First-principles data

* Sc$_3$Ni$_7$P$_4$ in C2/m: r2SCAN (remark: metallic, and in good metals electrons carry most of the heat) bulk/shear modulus ratio 1.80, longitudinal wave speed c$_L$ 6.96 km/s, v$_t$ 3.93 km/s, v$_m$ 4.37 km/s, θ$_{Debye}$ 559 K, κ$_{min}$ 1.5 W/mK
* Rb$_2$SrNpO$_4$ in P2/m: r2SCAN d$_{NN}$(Np–O) 2.19 angstrom, d$_{NN}$(Sr–O) 2.52 angstrom, d$_{NN}$(Rb–O) 2.87 angstrom
* La$_4$AgTe$_3$ in P2/c: HSE06 theoretical band gap E$_g$ 0.00 eV
* Ni6SnGe in P4/mmm: r2SCAN saturation magnetic polarisation J$_s$ 0.033 T, electron spin polarisation at ε$_F$ -51 %
* LuRh4B4-type TmRh4B4: r2SCAN n(Tm 5d) per atom summed over filled states 1.9, centre of gravity of the occupied Tm 5d states with respect to the Fermi energy -3.77 eV, n(Rh 4d) per atom summed over filled states 8.1, centre of gravity of the occupied Rh 4d states with respect to the Fermi energy -3.72 eV, n(B 2p) per atom summed over filled states 2.4, centre of gravity of the occupied B 2p states with respect to the Fermi energy -4.98 eV
* SrCaAg$_2$I$_6$ in R$\bar{3}$: r2SCAN+rVV10 d$_{NN}$(Ag–I) 2.76 angstrom, d$_{NN}$(Ca–I) 3.10 angstrom, d$_{NN}$(Sr–I) 3.24 angstrom
* NiOF$_3$ in P$\bar{1}$: r2SCAN+U+rVV10 shifted to the HSE06 gap refractive index n (λ → ∞) 1.89, ε$_∞$ 3.58, refractive index at 589 nm 2.24, static electronic birefringence 0.554, birefringence at 589 nm 1.134, E$_{onset}$ (direct absorption, α = 1/μm) 2.33 eV
* LiBa$_3$RuO$_6$ in R$\bar{3}$c: r2SCAN shifted to the HSE06 gap refractive index n (λ → ∞) 2.15, ε$_∞$ 4.61, refractive index at 589 nm 2.26, static electronic birefringence 0.043, birefringence at 589 nm 0.074, Abbe's number 10
* Pd$_5$GaAl$_2$ in Pbam: r2SCAN avg. Bader charge (Pd) -0.84 e, avg. Bader charge (Ga) 0.61 e, avg. Bader charge (Al) 1.78 e
* HfRh$_6$In$_5$ in Cmmm: r2SCAN maximum ρλ over the transport axes 32.2 ×10⁻¹⁶ Ω m²
* Y8Ge5As in I-4: r2SCAN bulk modulus B 72.3 GPa
* Sn$_4$AsTe$_2$Se in P2/m: r2SCAN+rVV10 shear modulus G 26.5 GPa, Young's modulus (Y) 68.6 GPa, Poisson ratio (ν) 0.29, mass density 6.55 g/cm³, bulk modulus B 55.3 GPa, A^U 2.0
* Li$_6$MgCl$_8$ Suzuki phase: r2SCAN d$_{NN}$(Mg–Cl) 2.49 angstrom, d$_{NN}$(Li–Cl) 2.57 angstrom
* Sc$_8$IrPd$_2$ in C2/m: r2SCAN n(Sc 3d) per atom summed over filled states 1.8, centre of gravity of the occupied Sc 3d states with respect to the Fermi energy -1.49 eV, n(Ir 5d) per atom summed over filled states 8.1, centre of gravity of the occupied Ir 5d states with respect to the Fermi energy -3.06 eV, n(Pd 4d) per atom summed over filled states 9.2, centre of gravity of the occupied Pd 4d states with respect to the Fermi energy -3.64 eV
* CoTeSe in P2$_1$3: r2SCAN avg. Bader charge (Co) 0.40 e, avg. Bader charge (Te) 0.11 e, avg. Bader charge (Se) -0.50 e
* Y2AsSe in R-3m: r2SCAN cell volume per atom 24.4 A^3/atom
* LaSc$_2$ in C2/m: r2SCAN nearest-neighbour Sc–Sc distance 3.15 angstrom, d$_{NN}$(La–Sc) 3.38 angstrom
* Sc$_2$ZrPt$_3$ in Cmmm: r2SCAN ratio of absorption cross-section to particle volume for a small sphere suspended in water at wavelengths of 400 to 700 nm 30 μm²/μm³, ratio of absorption cross-section to particle volume for a small sphere suspended in water at wavelengths of 700 to 1350 nm 5.2 μm²/μm³
* RbYCuBr5 in C2/c: r2SCAN+rVV10 heat of formation -1.63 eV per atom
* SrCd$_2$Sb$_2$ in P$\bar{3}$m1: r2SCAN+rVV10 d$_{NN}$(Cd–Sb) 2.88 angstrom, d$_{NN}$(Sr–Sb) 3.36 angstrom
* BaIr$_3$Sn$_2$ in P6/mmm: r2SCAN d$_{NN}$(Ir–Sn) 2.67 angstrom, d$_{NN}$(Ba–Sn) 3.45 angstrom
* CaPdSn$_2$ in Cmcm: r2SCAN avg. Bader charge (Ca) 1.38 e, avg. Bader charge (Pd) -1.00 e, avg. Bader charge (Sn) -0.19 e
* Mg$_2$Pd$_2$Ga$_3$ in C2/m: r2SCAN CIE L* 83, a* (CIELAB colour) 1, colour coordinate b* 3, C* (CIELAB color) 3
* Y$_4$PI$_5$ in C2/m: r2SCAN+rVV10 CIE L* 63, a* (CIELAB colour) -6, colour coordinate b* 21, C* (CIELAB color) 22